Simulation summary

- Co3ZnC in Pm-3m: PBEsol+DMFT largest lasting moment of a d shell in the paramagnet 0.367 μB, largest instantaneous moment of a d shell 1.440 μB, mass enhancement of the quasiparticles 1.917